Simulation summary

- Cd₂SeTe (R3m, no. 160), +1% biaxial strain parallel to (0001): revPBE+D3(BJ) E_strain 1.443 meV atom⁻¹, mean biaxial stress (tension positive) 0.713 GPa
- Mg₃ZnO₄ (R3̄m, no. 166), -3% biaxial strain parallel to (0001): SevenNet-0+D3(BJ) (machine-learned potential) cell volume per atom 9 Å3/atom
- SnSiO₄ (P2, no. 3): r²SCAN hole eff. mass (directional harmonic avg.) 5.622 mₑ
- HgZnSeTe (R3m): LDA (remark: doubtful: it includes the strain energy of another functional's geometry) formation energy from the elements -0.3 eV per atom